1. hexagonal Ti<sub>2</sub>AlC (P6<sub>3</sub>/mmc), vacancy-mediated aluminum self-diffusion, self-diffusion: r2SCAN ΔV<sub>rel</sub> (ground state) 0.1 Å3, relaxation volume at the saddle point 2.1 Å3
2. 4H-carborundum, Ta<sub>i</sub>, global-minimum configuration found for each charge state: r2SCAN (remark: not checked against measurements) relaxation volume for q = +2, E<sub>F</sub> at the VBM 18.7 Å3, charge-state +2 relaxation volume, Fermi level pinned to the conduction band edge 19.4 Å3, change in formation energy per unit tensile biaxial strain in the (001) plane for charge state +2 with the Fermi level at the valence band maximum -473 meV/%, strain sensitivity of the defect formation energy under [100] uniaxial tensile stress, signed minimum over orientations (q = +2, Fermi level at VBM) -200 meV/%, upper limit over orientations of the formation energy vs. tensile strain slope, uniaxial stress along [100], charge +2, Fermi energy at the valence band edge -184 meV/%
3. GaN (gallium(III) nitride), Mo<sub>i</sub>, global-minimum configuration found for each charge state: r2SCAN (remark: not checked against measurements) relaxation volume for q = +1, E<sub>F</sub> at the VBM 18.8 Å3, charge-state +1 relaxation volume, Fermi level pinned to the conduction band edge 24.5 Å3, change in formation energy per unit tensile biaxial strain in the (001) plane for charge state +1 with the Fermi level at the valence band maximum -427 meV/%, strain derivative of the defect formation energy under uniaxial tension along [100], charge state +1, Fermi level at the VBM -144 meV/%
4. zincblende Si<sub>0.5</sub>Ge<sub>0.5</sub> (F-43m), F<sub>i</sub>–P<sub>Ge</sub>, ordered alloy, lowest-energy configuration for each charge state: HSE06 (remark: not checked against measurements) V<sub>rel</sub> (q = 0) 2.2 Å3, slope of the defect formation energy versus biaxial strain in the (001) plane (tensile positive) for charge state 0 -15 meV/%, strain derivative of the defect formation energy for uniaxial stress along [110] (tensile strain positive), charge state 0, minimum over defect orientations -9 meV/%, highest slope of formation energy vs. tensile strain among defect orientations, uniaxial stress along [110], charge 0 -6 meV/%